Calculated properties

Within r2SCAN+rVV10, one N2 molecule in amorphous CaMgSi2O6 (at one cell's lowest site, centred 2.45 Å from the nearest atom of the undisturbed glass, closest contact N to O 2.63 Å, at rest) (remark: a learned potential made the glass) is found to have a harmonic wavenumber of the guest with the glass held still (highest mode) of 2470 cm-1, a harmonic wavenumber of the guest with the glass held still (2nd highest mode) of 240 cm-1, a harmonic wavenumber of the guest with the glass held still (3rd highest mode) of 230 cm-1, a harmonic wavenumber of the guest with the glass held still (4th highest mode) of 170 cm-1, a harmonic wavenumber of the guest with the glass held still (5th highest mode) of 120 cm-1 and a harmonic wavenumber of the guest with the glass held still (6th highest mode) of 90 cm-1.
One NO molecule in SiO2 (amorphous, low density) (at rest in the lowest-energy site of one cell, centered 3.27 Å from the nearest atom of the pristine glass, shortest contact N–O 3.06 Å) was studied in r2SCAN+rVV10 (remark: the glass is a bond-switching model; the search can miss sites where the gas takes an electron or reacts), where its harmonic wavenumber of the guest with the glass held still (highest mode) equals 1990 cm-1, its harmonic wavenumber of the guest with the glass held still (2nd highest mode) equals 130 cm-1, its harmonic wavenumber of the guest with the glass held still (3rd highest mode) equals 80 cm-1, its harmonic wavenumber of the guest with the glass held still (4th highest mode) equals 60 cm-1, its harmonic wavenumber of the guest with the glass held still (5th highest mode) equals 50 cm-1 and its harmonic wavenumber of the guest with the glass held still (6th highest mode) equals 40 cm-1.
Within r2SCAN+rVV10, one N2 molecule in amorphous GeS2 (at one cell's bottleneck, centred 2.48 Å from the nearest atom of the undisturbed glass, closest contact N to S 2.76 Å, at the transition state) (remark: a learned potential made the glass; one of the path's saddles is unconfirmed, so the barrier may be too low) is found to have a harmonic wavenumber of the guest with the glass held still (highest mode) of 2470 cm-1, a harmonic wavenumber of the guest with the glass held still (2nd highest mode) of 230 cm-1, a harmonic wavenumber of the guest with the glass held still (3rd highest mode) of 200 cm-1, a harmonic wavenumber of the guest with the glass held still (4th highest mode) of 100 cm-1 and a harmonic wavenumber of the guest with the glass held still (5th highest mode) of 70 cm-1.